Within DFT (r2SCAN), the vanadium hemicarbide (01-12) surface in #164 is found to have a workfunction of 3.99 eV.